DFT results

## α-cristobalite SiO₂(101) with 4.9 single Si-OH groups per nm², reaction OH* + aniline → NHPh* + H2O (surface group's replacement), surface cell area 1.63 nm²
rev-vdW-DF2//r2SCAN+rVV10 results
remark: not checked against measurements
adsorption energy before reaction (negative if bound): -0.75 eV
reaction energy (from the separated reactants to the separated products): 0.24 eV
reaction energy (from the separated reactants to the separated products, at the best site found): 0.16 eV
reaction energy (from the separated reactants to the adsorbed products, before desorption): -0.01 eV
desorption energy of the gaseous product: 0.26 eV

## otherwise H-saturated Si(110), reaction SiH3Cl(g) → SiH3* + Cl* (dissociative adsorption) at two bonded surface atoms (bare Si and bare Si), surface cell area 1.25 nm²
rev-vdW-DF2//r2SCAN+rVV10 results
remark: not checked against measurements
adsorption energy before reaction (negative if bound): -0.39 eV
reaction energy (from the separated reactants to the product): -2.21 eV